First-principles data

tetragonal Co2 Ni1 Ru1 Si8 (space group P4/mmm, no. 123) by PET-OMat-S (machine-learned potential) → E_f -0.39 eV atom⁻¹
orthorhombic As2 In5 P1 Sb2 (space group Imm2, no. 44) by PET-OMat-S (machine-learned potential) → E_f -0.17 eV atom⁻¹
ZnTl2Se4 (space group I-42m) by GGA-PBEsol → E_f -0.29 eV atom⁻¹
tetragonal Cd2 Mg1 Te5 Zn2 (space group I-4m2, no. 119) by vdW-DF3-opt2 → E_f -0.48 eV atom⁻¹
alpha-ditantalum carbide (space group P-3m1, no. 164) by BEEF-vdW → E_f -0.64 eV atom⁻¹ [lab value: formation enthalpy -47.2 kcal/mol (298 K)]
rhombohedral Al1 B2 Ga2 P5 (space group R3m, no. 160) by r²SCAN → E_f -0.30 eV atom⁻¹
Cu3Si (space group Pmm2) by PET-MAD-S 1.6 (machine-learned potential) → E_f -0.03 eV atom⁻¹ [lab value: Cu3Si (phase not stated): formation enthalpy -13.6 kJ/mol]
Hg3SSeTe (space group Cm) by SevenNet-0 (machine-learned potential) → E_f -0.17 eV atom⁻¹
trigonal C6 Si5 W1 (space group P3m1, no. 156) by AM05 → E_f -0.05 eV atom⁻¹
hexagonal N3 Nb1 V1 Zr1 (space group P6322, no. 182) by MACE-MPA-0 (machine-learned potential) → E_f -1.03 eV atom⁻¹
MgTaAu2 (space group I4/mmm) by r²SCAN → E_f -0.14 eV atom⁻¹
Sc2Ti2SiGe (space group Imma) by optB86b-vdW → E_f -0.73 eV atom⁻¹